Simulation summary

r2SCAN+D3(BJ)-ATM predicts that the (010) surface plane of CuNbO3 (space group P-1) (t_film = 9.0 Å) has an ionization energy of 5.32 eV.

LDA predicts that a sheet of Sn3S2Se4 has an ionization energy of 6.24 eV.